{"compound": "(110)-oriented Fe4Pd4Ni surface", "space_group": "I4/mmm", "system": "11.4 Å thick", "method": "DFT-HSE06", "remark": "doubtful: the cells may be in different spin or electronic states, so their differences needn't come from the stated change", "magnetic moment per atom [μ_B/atom]": 1.71}
{"compound": "LaAu2In", "space_group": "P63/mmc", "method": "DFT-r2SCAN", "mean atomic volume [Å^3/atom]": 23.9}
{"compound": "CsRhSe2", "space_group": "P-3m1", "method": "DFT-PBEsol", "formation energy from the elements [eV/atom]": -0.70}
{"compound": "zircon-type LuVO4", "space_group": "I41/amd", "system": "H substituting for O, 1 in 24", "method": "DFT-HSE06", "substitutional energy [eV]": 4.14}
{"compound": "Hf2Zr2Al3", "space_group": "Cmmm", "system": "neutral vacant Hf site (Va(Hf)), vs. pure elements, 28 atoms/cell", "method": "DFT-r2SCAN", "formation energy [eV]": 2.56}
{"compound": "RuCo3Si8", "space_group": "Fmmm", "method": "HISS+SOC", "N(E) within ~0.4 eV of EF [states/eV per atom]": 0.302}
{"compound": "Cd2ZnNAs", "space_group": "P21/m", "method": "DFT-r2SCAN", "mean nearest-neighbour (NN) distance of cadmium for a coordination number of 2 [Å]": 2.414}
{"compound": "(110)-oriented Sc5Ag4In surface", "space_group": "P4/mmm", "system": "9.6 Å thick", "method": "DFT (LDA)", "vacuum work function [eV]": 3.90}
{"compound": "LaNi3Zn2", "space_group": "Cmcm", "system": "(110) surface, 12.2 Å film", "method": "MACE-MPA-0 (machine-learned potential)", "surface energy γ [J m⁻²]": 1.12}
{"compound": "(100)-oriented MnAu6Ag2 surface", "space_group": "C2/m", "system": "8.6 Å thick", "method": "MS-B86bl", "remark": "doubtful: it includes the strain energy of another functional's geometry", "surface energy γ [J m⁻²]": 1.03}
{"compound": "La2Ni2GeSi", "space_group": "P-6m2", "method": "DFT-HSE06", "N(E) within ~0.4 eV of EF [states/eV per atom]": 0.626}
{"compound": "full-Heusler Co2MnGa", "system": "Re on the Ga site (Re(Ga)), dopant: Re, 12.5%", "method": "DFT-r2SCAN", "N(E) within ~0.4 eV of EF [states/eV per atom]": 0.649, "cell spin magnetic moment [Bohr magnetons]": 37.39, "largest atomic spin magnetic moment [Bohr magnetons]": 3.160}